{"formula": "Ni3In7", "sg": "Im-3m", "case": "neutral In vacancy (7-fold site), 40-atom cell", "xc": "DFT (PBEsol)", "electronic density of states near the Fermi level (within about 0.4 eV) [states/eV per atom]": 0.371}
{"formula": "orthorhombic europium diiodide", "sg": "Pbca", "case": "Br_I (3-fold site), site fraction 1/16", "xc": "DFT (PBEsol)", "net μ_spin per cell [μB]": 56, "largest single-site spin moment (m_max) [μB]": 6.942}
{"formula": "Au6Ca2Sb", "case": "thin (10-10)-oriented layer, with a thickness of about 11 Å, orientation given in the ordered crystal's own axes", "xc": "DFT (PBEsol)", "unit-cell edge length a [angstrom]": 5.460, "unit-cell edge length b [angstrom]": 6.350, "mean NN distance [angstrom]": 2.791, "height difference Δz between the highest and lowest atoms [angstrom]": 9.371}
{"formula": "Cu7Co", "sg": "P2_1/m", "case": "(010) surface plane, 3.7 Å thick", "xc": "HSEsol", "remark": "doubtful", "workfunction [eV]": 4.28}
{"formula": "Pt5NiGe4", "sg": "Amm2", "case": "(010) surface, 6.9 Å film", "xc": "HISS", "remark": "doubtful: it includes the strain energy of another functional's geometry", "surface energy γ [J/m^2]": 1.26}
{"formula": "TlLuPo2", "sg": "R-3m", "case": "(11-20) surface plane, 13.2 Å thick", "xc": "optB88-vdW", "electron affinity χ [eV]": 3.38}
{"formula": "Ga4Al2PBi5", "sg": "R3", "xc": "hybrid DFT (HSE06)", "computed band gap [eV]": 0.00}
{"formula": "YbBr2", "sg": "Pnnm", "case": "(110) surface, 9.3 Å film", "xc": "DFT (r2SCAN)", "remark": "4f levels left out", "electron affinity χ [eV]": 2.66}
{"formula": "MnCo4Ge6", "sg": "I-42m", "case": "(001) surface, 12.8 Å film", "xc": "HISS", "computed band gap [eV]": 0.00}
{"formula": "Ni2PdSi3", "sg": "P4mm", "case": "Sb_Si (site 1 of 6), site fraction 1/24", "xc": "hybrid DFT (HSE06)", "electronic density of states near the Fermi level (within about 0.4 eV) [states/eV per atom]": 0.266}
{"formula": "PdFeSb4", "sg": "P2_1/c", "case": "(001) surface plane, 12.8 Å thick", "xc": "DFT (PBEsol)", "workfunction [eV]": 4.18}
{"formula": "AlAu4Ti3", "sg": "I4/mmm", "case": "(100) surface plane, 4.4 Å thick", "xc": "DFT (PBEsol)", "electronic density of states near the Fermi level (within about 0.2 eV) [states/eV per atom]": 0.918, "near-EF spin polarization [%]": 22.19, "largest single-site spin moment (m_max) [μB]": 0.983}
{"formula": "Al2TaTi", "sg": "P4/mmm", "case": "V_Al[0], 32-atom cell, chemical potentials of the pure elements", "xc": "r2SCAN+D3(BJ)", "energy of formation [eV]": 3.29}
{"formula": "Be2BO3F", "sg": "R-3c", "case": "Se_O, site fraction 1/18", "xc": "DSH", "computed largest energy gap near the Fermi level [eV]": 8.778, "computed HOMO-LUMO gap [eV]": 8.778}
{"formula": "CaIn3Bi2", "sg": "C2/c", "case": "(001) surface, 4.5 Å film", "xc": "hybrid DFT (HSE06)", "computed band gap [eV]": 0.00}
{"formula": "Ag3Ti4", "sg": "I4/mmm", "case": "Hf_Ti (site 1 of 2), site fraction 1/20", "xc": "hybrid DFT (HSE06)", "substitution energy E_sub [eV]": 0.07}
{"formula": "Al2ZnAu2", "sg": "Pmmn", "case": "(010) surface plane, 4.3 Å thick", "xc": "SOGGA", "workfunction [eV]": 4.43}
{"formula": "NiLa2GeO6", "sg": "C2/m", "xc": "DFT (LDA)", "remark": "not the ground state", "largest single-site spin moment (m_max) [μB]": 1.513}
{"formula": "InTi4GeC2", "sg": "P-6m2", "case": "(11-20) surface plane, 6.2 Å thick", "xc": "HISS", "computed band gap [eV]": 0.00}
{"formula": "In3Rh2Ir", "sg": "Cmmm", "xc": "DFT (r2SCAN)", "formation energy [eV per atom]": -0.39}
{"formula": "HfSr2Te4", "sg": "Pbam", "case": "(010) surface plane, 13.1 Å thick", "xc": "DFT (PBEsol)", "electron affinity χ [eV]": 3.82}
{"formula": "NbK2RbO4", "sg": "I-42m", "case": "(100) surface plane, 14.8 Å thick", "xc": "DFT (r2SCAN)", "ionization potential [eV]": 5.28}
{"formula": "lutetium tungstate", "sg": "C2/c", "xc": "DFT (r2SCAN)", "remark": "doubtful: two programs disagree under PBEsol", "conventional unit-cell parameter β [degrees]": 109.0}
{"formula": "Ni2PdCo3", "sg": "P-6m2", "case": "(11-20) surface plane, 7.6 Å thick", "xc": "r2SCAN+rVV10", "remark": "doubtful: it includes the strain energy of another functional's geometry", "surface energy γ [J/m^2]": 2.45}
{"formula": "CsCl-type InLa", "xc": "DFT (r2SCAN)", "electronic density of states near the Fermi level (within about 0.4 eV) [states/eV per atom]": 0.603}
{"formula": "Cs2UO4", "sg": "I4/mmm", "case": "(100) surface, 8.7 Å film", "xc": "DFT (PBEsol)", "electron affinity χ [eV]": 2.15}
{"formula": "MnBa2N4", "sg": "Fmmm", "xc": "DFT (LDA)", "computed band gap [eV]": 0.00}
{"formula": "ordered Mg0.4Zn0.6S", "sg": "Imm2", "case": "Cl_S (next to 3 Mg and 1 Zn), site fraction 1/15", "xc": "hybrid DFT (HSE06)", "computed largest energy gap near the Fermi level [eV]": 3.295, "computed HOMO-LUMO gap [eV]": 0.000}
{"formula": "Ag3ScCa2", "sg": "P4/mmm", "xc": "HISS", "electronic density of states near the Fermi level (within about 0.4 eV) [states/eV per atom]": 0.577}
{"formula": "ordered Hf0.75Ti0.25As", "sg": "P3m1", "case": "(11-20) surface plane, 7.4 Å thick", "xc": "DFT (r2SCAN)", "electronic density of states near the Fermi level (within about 0.2 eV) [states/eV per atom]": 0.601}
{"formula": "CuPd3", "sg": "P6_3/mmc", "case": "(0001) surface plane, 11.1 Å thick", "xc": "BEEF-vdW", "electronic density of states near the Fermi level (within about 0.2 eV) [states/eV per atom]": 1.381}
{"formula": "ordered HgS0.75Se0.25", "sg": "P3m1", "case": "Cl_Se (site 2 of 2), site fraction 1/6", "xc": "DFT (PBEsol)", "remark": "doubtful", "substitution energy E_sub [eV]": -0.35}